DFT results

With one-shot HSE06 on r2SCAN+rVV10 orbitals and geometries, we obtain for a free-standing rutile (P42/mnm) TiO2(110) slab with 4 cation layers (2×1 cell, with 1 × (O replaced by 2 Cl) on each face per 38 Å² cell) (remark: not checked against measurements) a surface energy per unit area (mean of both faces, relative to the crystal and free HCl and H2O at 0 K) of 0.24 J/m^2, a reaction energy relative to the bare film per O replaced by 2 Cl, consuming HCl and releasing H2O (negative if favorable) of -0.520 eV and an ionisation energy change ΔIE from the bare film (bulk band-edge reference, two-face average) of 0.65 eV.
Calculations on a free-standing (201) film of 12 cation layers cut from antipolar orthorhombic (Pbca) Hf0.5Zr0.5O2 (indexed on a 10.0 × 5.2 × 5.1 Å cell, Hf and Zr in alternate planes, bare) with PBEsol on r2SCAN+rVV10 geometries (remark: not checked against measurements) yield a surface energy per unit area (mean of both faces) of 1.52 J/m^2, a total energy relative to the bulk m-phase (P21/c) of 335.8 meV per cation, a parent bulk phase energy with the monoclinic (P21/c) bulk set to zero of 40.9 meV per cation and a magnitude of the vacuum-level step across the film of 0.00 eV.